When the initial uptake of (cyclopentadienyl)tris(dimethylamido)hafnium with no inhibitor on bare Cu(111) versus hydroxylated hexagonal La2O3(0001), with 10.0 OH per nm² (at 10 Pa precursor) is calculated with transition-state theory on optB88-vdW//r2SCAN+rVV10 (no better than guessing on published processes) (remark: r2SCAN+rVV10 missed its lab check on sticking probabilities; first steps on ideal surfaces, not a film's selectivity; the slab has a lower form; this approach missed its lab check on selectivity; uptake on Cu(111) may be too high), the base-10 logarithm of the uptake rate on Cu(111) relative to La2O3 at 150 °C is -0.1, the base-10 logarithm of the uptake rate on Cu(111) relative to La2O3 at 250 °C is -0.7 and the base-10 logarithm of the uptake rate on Cu(111) relative to La2O3 at 350 °C is -0.7.